First-principles data

| Crystal | Space group | System | Functional | Result |
|---|---|---|---|---|
| ordered CuIn<sub>0.25</sub>Ga<sub>0.75</sub>O<sub>2</sub> | P-3m1 | (10-10) in-plane biaxial strain of +2% | SevenNet-l3i5 (machine-learned potential) | cell volume per atom 12.3 Å3/atom |
| ordered Mg<sub>0.75</sub>Hg<sub>0.25</sub>S<sub>0.25</sub>Te<sub>0.75</sub> | Pmm2 | under uniaxial strain of +1% in the [100] direction, other dimensions fixed | vdW-DF2 | direction-averaged hole mass m<sub>h</sub> (harmonic mean) 0.344 m_e |